Simulation summary

| crystal | space group | functional | volume [Å³/atom] |
|---|---|---|---|
| CaPdPtGe2 | P4/nmm | DFT-r2SCAN | 18.8 |
| BaSrSn2 | Pmc21 | DFT-r2SCAN | 37.3 |
| La6CoAg2 | P21/c | DFT-r2SCAN | 31.6 |
| trigonal RbCaScBr₆ | P3̄1c | r²SCAN+rVV10 | 35.8 |
| monoclinic AgIn₆Bi₂ | P2₁/c | r²SCAN+rVV10 | 26.5 |
| rhombohedral Ac₃CmZr₄O₁₄ | R3̄m | DFT-r2SCAN | 14.8 |
| triclinic K₂UCl₆ | P1̄ | r²SCAN+U | 32.4 |
| YbCo4O8 | C2/m | r²SCAN+U | 10.9 |